{"compound": "vacuum-separated HfO2 (111) slab containing 6 cation planes and constructed from the non-centrosymmetric orthorhombic structure (space group Pca2_1)", "system": "polar axis along c, clean surfaces", "method": "r²SCAN+rVV10", "remark": "not checked against measurements", "effective CN in cation plane 1, counted from the surface toward which the polarization points": 5.6, "effective CN in cation plane 2, counted from the surface toward which the polarization points": 6.7, "effective CN in cation plane 3, counted from the surface toward which the polarization points": 6.6, "effective CN in cation plane 4, counted from the surface toward which the polarization points": 6.6, "effective CN in cation plane 5, counted from the surface toward which the polarization points": 6.7, "effective CN in cation plane 6, counted from the surface toward which the polarization points": 5.7}